DFT results

Task: estimate the BLYP result for In5As2PSO2 in Pmm2 (remark: doubtful: it includes the strain energy of another functional's geometry).
Answer: energy of mixing from In5As3SO2 and In5P3SO2 in the Pmm2 structure 1.637 meV/atom